DFT results

hexagonal ZnCuAs [P63mc], (11-20) slab, 4.1-Å-thick slab by r2SCAN+SOC -> electron affinity (EA) 5.64 eV
tetragonal Ag2MgSiS4 [I-42m], (100) slab, 11.0-Å-thick slab by PBEsol -> electron affinity (EA) 4.77 eV